Simulation summary

[r2SCAN+rVV10] a-SiC:H with 42 at.% H (modeled as Si₄₀C₄₄H₆₀), reaction Si-C + HCl → Si-Cl + H-C of one molecule with one Si-C bond, one typical bond, r(Si–C) = 1.95 Å, CN(attacked Si) = 1 H + 3 C, CN(leaving C) = 4 Si, θ at C = 108°, 109°, 110° relative to the bond (remark: the glass is a bond-switching model): ZPE correction to the energy of the reactant complex (relative to the isolated molecule and pristine glass) = 0.07 eV, ZPE correction to the reaction energy (from the gas-phase molecule and pristine glass) = 0.17 eV
[r2SCAN+rVV10] amorphous As2Se3, reaction As-Se + NH3 → As-NH2 + H-Se of one molecule with one As-Se bond, at one 2.46 Å bond picked for a low transition state, with the attacked As bonded to 3 Se, and the leaving Se to 2 As at an angle of 91° to the bond (remark: a learned potential made the glass): ZPE correction to the energy of the reactant complex (relative to the isolated molecule and pristine glass) = 0.06 eV, zero-point energy correction to the transition-state energy relative to the free gas and the empty glass = -0.06 eV, ZPE correction to the reaction energy (from the gas-phase molecule and pristine glass) = -0.03 eV
[r2SCAN+rVV10] BPSG with an atomic ratio B:P:Si = 3:2:14 (modeled as Si₂₈B₆P₄O₇₅), reaction B-O + HBr → B-Br + H-O of one molecule with one B-O bond, one representative 1.36 Å B–O bond in a 137° B–O–Si linkage, with 3 O ligands on the attacked B and 1 B and 1 Si on the leaving O (remark: the glass is a bond-switching model): ZPE correction to the energy of the reactant complex (relative to the isolated molecule and pristine glass) = 0.06 eV
[r2SCAN+rVV10] vitreous GeSe₂, reaction Ge-Se + HBr → Ge-Br + H-Se of one molecule with one Ge-Se bond, single typical site: bond length 2.36 Å, Ge under attack with 4 Se neighbors, departing Se with 2 Ge neighbors and a bond angle of 102° (remark: a learned potential made the glass): ZPE correction to the energy of the reactant complex (relative to the isolated molecule and pristine glass) = 0.03 eV, zero-point energy correction to the transition-state energy relative to the free gas and the empty glass = 0.00 eV, ZPE correction to the reaction energy (from the gas-phase molecule and pristine glass) = 0.05 eV